When Sc8PtAl2 (space group Immm) is calculated with DFT-r2SCAN, the theoretical band gap including spin-orbit coupling is 0.00 eV.